Calculated properties

C$_{11}$H$_{17}$NO$_{9}$Zn [P1, triclinic] was studied in r2SCAN+rVV10 shifted to the HSE06 gap, where its photon energy hν at the 1 per micron onset of direct absorption equals 4.41 eV, its calculated offset of the absorption onset above the band gap equals 0.03 eV, its photon energy hν at the 10 per micron onset of direct absorption equals 4.57 eV, its direct absorption coefficient at 589 nm equals 0.00 per μm and its ideal solar cell efficiency for a 0.5 μm thick absorber with direct absorption only equals 0.0 %.